HfCp(NMe2)3 adsorbed on bare rutile SnO2(110), coverage 0.78 × 10¹⁴ cm⁻², molecular state; r2SCAN+rVV10 (remark: partly dissociated, with a bond stretched by over 18%; electrons probably enter the slab's conduction band, so it's sensitive to the cell and method; a lower structure may have been missed; at best metastable, as a reacted form is lower in r2SCAN+rVV10); shortest interfacial N-Sn bond, adsorbate N to substrate Sn: 2.31 Å; shortest interfacial Hf-O bond, adsorbate Hf to substrate O: 2.02 Å; shortest interfacial C-O bond, adsorbate C to substrate O: 1.42 Å; largest Hf-C bond length change upon adsorption: 1.513 Å; largest Hf-N bond length change upon adsorption: 0.161 Å; largest C-C bond length change, adsorbed minus free molecule: 0.093 Å